Calculated properties

## (001)-oriented CoVO4 surface (C2/m), 17.8 Å film
HSE results
E_vac − E_CBM: 5.0 eV

## Cd4HgS4Se (Imm2), (010) surface, 8.3 Å film
PBEsol+D3(BJ) results
E_vac − E_VBM: 5.5 eV

## La2PtSi (P21/m)
GGA-PBEsol results
bulk modulus K: 78 GPa

## (100)-oriented LaNiSiN surface (P4/nmm), 7.6 Å film
r²SCAN results
electron work function: 2.9 eV

## (010)-oriented MgPd2 surface (Pnma), 8.2 Å film
GGA-PBEsol results
electron work function: 4.3 eV

## ScGeBiTe4 (R3m)
rev-vdW-DF2 results
m_e*: 0.50 m_e

## Pt4In (I4/m), (100) surface, 12.5 Å film
r²SCAN results
surface energy σ: 1.7 J/m2

## ScNi2Zn (P4/mmm), neutral Zn-on-Ni antisite (Zn_{Ni}), 32-atom cell
r²SCAN results
average outward breathing displacement of the defect's nearest neighbours: 0.054 Å
maximum host-atom displacement: 0.065 Å

## (101)-oriented PdAuIn4 surface (P4/mmm), 14.9 Å film
r2SCAN+D3(BJ)-ATM results
calculated electronic band gap: 0.0 eV

## LuPd4 (I4/m)
PET-OMat-S (machine-learned potential) results
formation enthalpy: -0.7 eV per atom

## (10-10)-oriented KBiTe2 surface (R-3m), 7.8 Å film
r²SCAN results
surface energy σ: 0.4 J/m2

## CaThBr6 (Pmma)
HSE06+D3(BJ) results
calculated electronic band gap: 3.2 eV

## LiW15 (Cmmm), middle pair
GGA-PBEsol results
N(E) within ~0.4 eV of E_F: 0.494 states/eV per atom

## (100)-oriented NiZrGeAs surface (P4/nmm), 5.6 Å film
GAM results
electron work function: 4.3 eV

## (101)-oriented TaAs2 surface (I4/mmm), 9.5 Å film
r2SCAN+SOC results
remark: doubtful: it includes the strain energy of another functional's geometry
surface energy σ: 0.5 J/m2

## La4PtNiPd2 (Pmm2)
r²SCAN results
average distance from Ni to its 9 nearest neighbors: 3.022 Å

## L12 Fe3Pt (Pm-3m), Ag substituting for Fe, 1 in 24
HSE results
remark: doubtful: the cells may differ in a second way, such as a distortion that only some of them made, so their differences needn't come from the stated change
N(E) within ~0.4 eV of E_F: 0.353 states/eV per atom
spin polarization near E_F: -48.59 %
total spin magnetic moment of the cell: 74.96 Bohr magnetons
largest atomic spin magnetic moment: 3.442 Bohr magnetons

## Ti4AgC3 (P63/mmc)
SevenNet-l3i5 (machine-learned potential) results
bulk modulus K: 161 GPa

## KHg2AlS4 (I222)
PET-OMAD-S (machine-learned potential) results
remark: without LO-TO splitting
highest Γ-point phonon frequency: 425 cm⁻¹

## CaInO2Cl (C2/m), neutral In vacancy, 30-atom cell
HSE results
calculated largest energy gap near the Fermi level: 1.847 eV
calculated electronic gap between occupied and empty levels: 1.659 eV
total spin magnetic moment of the cell: 3 Bohr magnetons
largest atomic spin magnetic moment: 0.730 Bohr magnetons

## Si3CO8 (C2)
mTASK results
m_e*: 0.64 m_e

## Cu2CdIn2Se5 (Cm), (010) surface, 6.2 Å film
HSE results
calculated electronic band gap: 0.4 eV

## half-Heusler ScNiSb (F-43m)
PET-OMat-S (machine-learned potential) results
formation enthalpy: -0.9 eV per atom

## (101)-oriented MgSc4Ag surface (P4/mmm), 12.6 Å film
r²SCAN results
surface energy σ: 1.4 J/m2